transition-state theory on rev-vdW-DF2//r2SCAN+rVV10 (no better than guessing on published processes) predicts that the initial uptake of (cyclopentadienyl)tris(dimethylamido)hafnium with no inhibitor on bare Ir(111) versus amorphous SiO2 with 4.1 OH per nm² (precursor at 10 Pa) (remark: this method missed its lab check on sticking probabilities; first steps on ideal surfaces, not a film's selectivity; one patch of a glass that a learned potential made; the slab has a lower form; this approach missed its lab check on selectivity; uptake on Ir(111) may be too high) has a log10 of the ratio of the uptake rate on Ir(111) to that on SiO₂ at 150 °C of 0.0, a log10 of the ratio of the uptake rate on Ir(111) to that on SiO₂ at 250 °C of 0.0 and a log10 of the ratio of the uptake rate on Ir(111) to that on SiO₂ at 350 °C of 0.0.